First-principles data

When the transition state for diffusion of B into the Ni-terminated δ-Ni2Si(100) surface (b < a < c, 1.9 × 10¹⁴ cm⁻² B, connecting the most stable on-surface and ≤2.15 Å subsurface sites) is calculated with rev-vdW-DF2, the max. host atom displacement is 1.34 Å and the elastic strain energy stored in the host lattice is 1.28 eV. When O at a subsurface interstitial site of Ru(0001) (least tightly bound of 9 adsorbed O per cell (15.7 per nm²), incorporated at its most favorable site up to 2.15 Å into the slab, with the others kept on the surface) is calculated with rev-vdW-DF2, the largest O-induced displacement of a host atom (all O atoms in the cell combined) is 0.66 Å and the host-lattice strain energy per cell due to all O atoms is 3.41 eV. When subsurface O_i beneath Si/Ti-terminated Ti$_5$Si$_3$(0001) (2.1 O atoms/nm², lowest-energy site 2.15–4.3 Å below the surface) is calculated with rev-vdW-DF2, the max. host atom displacement is 0.07 Å and the elastic strain energy stored in the host lattice is 0.14 eV. When interstitially dissolved oxygen just under the stepped (211) face of iridium (weakest-bound of 11 O_ads per cell (15.1 nm⁻²) taken to its lowest-energy site with depth between 2.15 and 4.3 Å, the rest remaining O_ads) is calculated with rev-vdW-DF2, the largest O-induced displacement of a host atom (all O atoms in the cell combined) is 0.74 Å and the host-lattice strain energy per cell due to all O atoms is 5.04 eV.